[PBEsol] Y2Ni8SnGe (Immm): longitudinal speed of sound in a polycrystal = 5.502 km/s, transverse speed of sound in a polycrystal = 2.892 km/s, elastic Debye temperature = 398.0 K
[PBEsol] Rb2LaBiTeS3 (Pm): formation energy = -1.27 eV/atom
[PBEsol] Li2BeGeSe4 (I-4): elastic Debye temperature = 258.6 K
[HSE06] ScRu2GeP (I4mm): volume = 15.5 Å³/atom
[PBEsol] Sr2La2NaLiS2Se4 (Amm2): theoretical band gap = 1.68 eV
[r2SCAN] BaCu4As2 (Cmmm), +2.4% biaxial strain in the (100) plane, other dimensions held (remark: doubtful): energy relative to the unstrained cell = 10.37 meV/atom
[GW (G0W0@r²SCAN)] BaGaH5 (P2_1): theoretical band gap = 5.10 eV
[PBEsol] Ca2YCu3 (P4/mmm): resistivity times mean free path, ρλ (in the basal plane) = 9.958 10⁻¹⁶ Ω m², resistivity times mean free path, ρλ (along c) = 15.79 10⁻¹⁶ Ω m², Poisson's ratio (Hill average) = 0.280, longitudinal speed of sound in a polycrystal = 4.193 km/s, transverse speed of sound in a polycrystal = 2.317 km/s, elastic Debye temperature = 278.7 K
[HSE06] Hf3ZrC2N2 (Pmm2): density of states within about 0.2 eV of the Fermi level = 0.157 states/eV per atom
[r2SCAN] FeCo2Pd (P4mm) (remark: doubtful: it relaxed to a cell whose proportions differ from the given one's by over 8%): bulk modulus = 191 GPa
[HSE06] Sr2CdBiSb (Cmc2_1): theoretical smallest direct gap = 0.748 eV
[PBEsol] LiAgAl2Te4 (I-4): lowest optical phonon at the zone centre (negative if imaginary) = 37.48 cm⁻¹, mean electronic relative permittivity = 7.566, long-wavelength refractive index (mean over directions) = 2.751, birefringence (extraordinary less ordinary index) = 0.007
[PBEsol] Ag2GaInS4 (I-4): volume = 22.4 Å³/atom
[PBEsol] In4GaBP6 (C222): bulk modulus = 79 GPa
[HSE12] Nb2Ni (I4/mcm): elastic constant C33 = 357.0 GPa, elastic constant C44 = 73.09 GPa, Poisson's ratio (Hill average) = 0.377, longitudinal speed of sound in a polycrystal = 5.738 km/s, transverse speed of sound in a polycrystal = 2.546 km/s, elastic Debye temperature = 344.0 K
[LDA] TiAuZn2 (P4/mmm): volume = 14.8 Å³/atom